HISS run on Ga3NiCo2 [P4/mmm, no. 123], (110) slab, 3.9-Å-thick slab finished: calculated energy gap = 0.00 eV
rVV10 run on In2SiS2Se [P-1, no. 2], 2D sheet, 1-layer-thick film finished: cleavage energy = 0.45 J/m2